Simulation summary

Formula  Method  Remark  Result
amorphous 59.7SiO2–29.8GeO2–10.5Al2O3 (mol%)  r2SCAN+rVV10  a learned potential made the glass; the cells have voids  mean Born charge (Al) 2.66 e; mean Born charge (Ge) 3.18 e; mean Born charge (O) -1.63 e; mean Born charge (Si) 3.23 e
amorphous Si85B15 (ρ = 2.456 g/cm³)  r2SCAN+rVV10  a learned potential made the glass  harmonic heat capacity (500 K) 0.883 J/(g K); harmonic heat capacity (600 K) 0.910 J/(g K)